At the PBEsol on HSE06 geometries level, the Nb_{Hf}-Vac_{O} associate in baddeleyite-type hafnium oxide (charge -2, spin 1/2, on the O site with 4 Hf at a mean 2.20 Å, about C1 symmetry, nucleus: Hf with 6 O at 2.01 to 2.31 Å, 3.1 Å from the atom with the most spin) shows a Voronoi spin population of the atom of 0.000 electrons.